First-principles data

1. hexagonal intermetallic Zr₇Co₃ (P6₃mc), (101̄0) facet, non-spin-polarized: r²SCAN surface energy per unit area 1.75 J m-2
2. monoclinic Ca₂PdSi (calcium palladium silicide) (P2₁/m): r²SCAN shear modulus of elasticity 20 GPa, tensile modulus 52 GPa
3. Cr3Si-type Nb₃Os, (110) facet: PBEsol work function Φ 4.02 eV
4. monoclinic NaLaMgTeO₆ (P2₁/m), (001) facet: r²SCAN+rVV10 (remark: the crystal distorts in a learned potential) depth of the conduction band minimum below the vacuum level in semilocal DFT 2.27 eV, IE (semilocal DFT) 6.29 eV
5. triclinic HgZn₈Fe₃(PO₄)₈ (P1̄): r²SCANh mean atomic volume 12.3 Å^3/atom
6. hexagonal intermetallic ScNiAl (P6̄2m), (202̄1) facet, non-spin-polarized: r²SCAN surface energy per unit area 1.69 J m-2
7. cubic intermetallic LiMg₂Ga (Fm3̄m): r²SCAN compression modulus 45 GPa
8. rhombohedral Bi₃Cd₅O₁₂ (bismuth cadmium oxide) (R3̄), (404̄1) facet: r²SCAN surface energy per unit area 0.72 J m-2
9. rhombohedral Ag₂₄OS₇F₈ (R3): r²SCAN minimum directional electron effective mass 0.38 mₑ, maximum directional electron effective mass 0.40 mₑ, energy separation to the next conduction band at the CBM 1.19 eV, minimum energy separation to the next conduction band for states near the CBM 1.08 eV, abs(E_c↑ − E_c↓) 0.00 eV, m_h* along the lightest direction 1.88 mₑ
10. hexagonal intermetallic KPt₅ (P6/mmm): r²SCAN ρ_calc 15.09 g/cm^3, E_coh per atom 5.00 eV per atom, N(E_F) 0.79 per eV per atom
11. orthorhombic Mo₃Mn₃B₄ (molybdenum manganese boride) (Amm2): r²SCAN compression modulus 250 GPa
12. 2H-ZnS, cobalt interstitial: the study of a defect (r²SCAN, against HSE06's band edges) mid-gap defect formation energy in the most favourable chemical-potential limit 2.09 eV, interstitial formation energy at mid-gap (elemental reference) 2.09 eV
13. orthorhombic intermetallic LaIrIn₄ (Pmma): r²SCAN formation enthalpy -0.54 eV per atom
14. Zr4GaC3 (P63/mmc), dilute Cu solute: r²SCAN ΔH_sol(Cu) 0.92 eV, dissolution energy of copper at saturation 0.98 eV, volume change per Cu solute atom -0.1 Å³, excess of the dissolution enthalpy at saturation over its element-referenced value 0.07 eV
15. tetragonal Sc₄In₂O (scandium indium oxide) (I4/mmm): r²SCAN shear modulus of elasticity 44 GPa, tensile modulus 111 GPa
16. orthorhombic intermetallic TmYPd (Pnma), (001) facet: r²SCAN work function Φ 2.79 eV
17. beta-Pb₃V₂O₈: r²SCAN ρ_calc 7.01 g/cm^3, decomposition energy ΔE_d (compound minus competing phases) -5 meV atom⁻¹, E_coh per atom 5.17 eV per atom
18. Gd2Be2GeO7 (P-421m): HSE06 computed smallest direct gap 6.31 eV, computed SOC-corrected band gap 6.17 eV
19. tetragonal intermetallic La₄Au (I4/m): PBEsol ρ_calc 8.10 g/cm^3, decomposition energy ΔE_d (compound minus competing phases) 37 meV atom⁻¹, N(E_F) 1.28 per eV per atom
20. monoclinic Lu₂O₂(O₂) (C2/m): HSE06 computed smallest direct gap 6.09 eV, ρ_calc 9.39 g/cm^3, decomposition energy ΔE_d (compound minus competing phases) 48 meV atom⁻¹
21. tetragonal Ba₈Sr₇CaTi₁₆O₄₈ (I4/mmm), (001) facet: r²SCAN surface energy per unit area 1.11 J m-2
22. TiTaN (P4/nmm), (001) surface: r²SCAN+rVV10 surface energy per unit area 2.21 J m-2
23. orthorhombic SbAsSe₃ (Pnma), (001) facet: r²SCAN+D4 E_vac − E_VBM 5.30 eV
24. orthorhombic Sc₂ZrO (scandium zirconium oxide) (Cmmm), (021) facet: r²SCAN surface energy per unit area 1.42 J m-2
25. CeRh3 (Pm-3m): r²SCAN ρ_calc 11.37 g/cm^3, decomposition energy ΔE_d (compound minus competing phases) -66 meV atom⁻¹, E_coh per atom 5.73 eV per atom, N(E_F) 0.78 per eV per atom
26. ZrMo₂ Laves phase, (311) facet: the study of adsorption in BEEF-vdW (on RPBE's structures) σ(E_ads) of CO from the BEEF-vdW ensemble 0.22 eV
27. brownmillerite Sr2In2O5 (Ima2), Pd on In's site: the study of a defect (r²SCAN, against HSE06's band edges) mid-gap defect formation energy in the most favourable chemical-potential limit 0.81 eV
28. wurtzite InN (P6₃mc), sodium interstitial: r²SCAN single-atom sodium binding energy in the host -1.40 eV, insertion voltage V_ins (one Na atom added) -1.40 V, effective volume of one added sodium atom 12.8 Å³, change in total magnetic moment of the cell on adding one Na atom 0.00 μ_B
29. tetragonal CdZnSn₂As₄ (cadmium zinc tin arsenide) (I4̄), (102) facet: r²SCAN+rVV10 surface energy per unit area 0.76 J m-2
30. CaMg2Ni9 (R-3m): r²SCAN compression modulus 137 GPa
31. monoclinic Ca₂NdSbO₆ (P2₁/c): r²SCAN shear modulus of elasticity 68.6 GPa, tensile modulus 177 GPa
32. tetragonal CaRu₂B₂ (calcium ruthenium boride) (I4/mmm), sulfur interstitial: r²SCAN single-atom sulfur binding energy in the host 0.42 eV, effective volume of one added sulfur atom 14.3 Å³, change in total magnetic moment of the cell on adding one S atom 0.00 μ_B